Task: estimate the r2SCAN result for VTc₃ in Fm-3m.
Answer: D_calc 10.18 g/cc, energy relative to competing phases 137 meV atom⁻¹, atomization energy per atom 5.94 eV atom⁻¹ and density of states at the Fermi energy 0.99 per eV per atom

Task: estimate the r2SCAN+U result for Zn₂MnO₃ in Cc.
Answer: shear modulus 35 GPa and elastic modulus 96 GPa

Task: estimate the r2SCAN result for Zn₂HfTiN₄ in Pc.
Answer: D_calc 7.14 g/cc, energy relative to competing phases 9 meV atom⁻¹ and atomization energy per atom 5.25 eV atom⁻¹

Task: estimate the HSE06 result for HgCdTe₂ in P2₁3 (remark: without spin-orbit coupling).
Answer: computed band gap 0.19 eV